Computed values

Mg- and Nb-codoped o-HfO2 (Pca2₁), Mg at 3.12% and Nb at 6.25% of the cation sublattice, stress-free, Hf29Nb2MgO64 SQS supercell, one configuration by r²SCAN+rVV10 → mean atomic charge of Nb from Bader analysis 2.88 e, mean atomic charge of Hf from Bader analysis 2.73 e, mean atomic charge of Mg from Bader analysis 1.78 e, mean atomic charge of O from Bader analysis -1.36 e
non-crystalline In-Zn oxide of metal composition In:Zn = 1:2, In atom (bonded to 6 O; 2.78 Å from the defect) at interstitial H (charge -1; as a hydroxyl; nearest metals Zn at 2.5 Å, Zn at 2.7 Å, In at 2.8 Å, Zn at 2.8 Å and In at 3.1 Å) by HSE06 on r²SCAN geometries (remark: such values missed their lab check, which had only other elements; a learned potential made the glass; it may ionize in a larger cell; metals trap two of the electrons, and in HSE06 such forms are almost never as stable as charge +1; includes a lasting rearrangement of the glass) → ¹¹⁵In C_Q -76 MHz
zinc-blende GaP in F-43m, vacancy of Ga next to interstitial H, charge -1, spin 1/2, about Cs symmetry, nucleus: Ga with 4 P at 2.35 to 2.38 Å, 2.35 Å from the atom with the most spin, mean of 2 alike by HSE06 hybrid DFT (remark: the isotropic part lacks core polarization) → gallium-69 hyperfine parameter along the principal axis of weakest coupling -35.7 MHz, gallium-69 hyperfine parameter along the principal axis of second-strongest coupling -44.3 MHz, ⁶⁹Ga principal hyperfine coupling constant (largest in magnitude) -47.7 MHz
Ti2N in P42/mnm, dissolved Cr, rich limits set by the pure elements or spontaneous vacancies, ignoring other compounds by optB86b-vdW on r²SCAN geometries (remark: not checked against measurements; this route is in doubt) → activation energy for interstitial diffusion at equilibrium under Ti-rich conditions, referenced to the most stable site 2.96 eV, activation energy for interstitial diffusion at equilibrium under N-rich conditions, referenced to the most stable site 5.14 eV